Calculations on tetragonal Ga4P2BiSb (P-4m2, #115) with r2SCAN+rVV10 (remark: doubtful: it includes the strain energy of another functional's geometry) yield a formation energy per atom of -0.2 eV atom⁻¹.
With r²SCAN, we obtain for tetragonal Al2Cu2PtIrHf2 (P-4m2, #115) a formation energy per atom of -0.8 eV atom⁻¹.
With PBEsol, we obtain for rhombohedral GaAu2Sb (R3m, #160) a formation energy per atom of -0.1 eV atom⁻¹.
Calculations on rhombohedral NiSrF6 (R-3, #148) with PBEsol yield a formation energy per atom of -2.4 eV atom⁻¹.
Calculations on SrMgPdSnGe (C2221) with PET-OMat-S (machine-learned potential) yield a formation energy per atom of -0.6 eV atom⁻¹.
Calculations on trigonal ZrSrTeO6 (P312, #149) with RPA@r2SCAN yield a formation energy per atom of -2.5 eV atom⁻¹.
Calculations on cubic In2RhPd (Fm-3m, #225) with HSE06 (remark: doubtful: it includes the strain energy of another functional's geometry) yield a formation energy per atom of -0.7 eV atom⁻¹.
Calculations on Cu3Y2AlO6 (C2/m) with PBEsol yield a formation energy per atom of -2.3 eV atom⁻¹.
Calculations on monoclinic AlGa3Ba2 (Cm, #8) with PBEsol+D3(BJ) (remark: doubtful: it includes the strain energy of another functional's geometry) yield a formation energy per atom of -0.5 eV atom⁻¹.
Calculations on Li2HgCl3I (P1) with PBEsol yield a formation energy per atom of -1.3 eV atom⁻¹.
Calculations on orthorhombic Ga4PAsSb2 (Pmm2, #25) with PBEsol yield a formation energy per atom of -0.2 eV atom⁻¹.
With HSE06, we obtain for trigonal Y3GeTe2 (P-3m1, #164) (remark: doubtful: it includes the strain energy of another functional's geometry) a formation energy per atom of -1.5 eV atom⁻¹.